Simulation summary

When orthorhombic Ge2 Si4 W3 in Fmm2 is calculated with PET-OMat-S (machine-learned potential), the formation energy per atom is -0.17 eV atom⁻¹. We ran rev-vdW-DF2 on V6BiSb3 in R3m (remark: doubtful: it includes the strain energy of another functional's geometry) and found that its formation energy per atom is -0.05 eV atom⁻¹.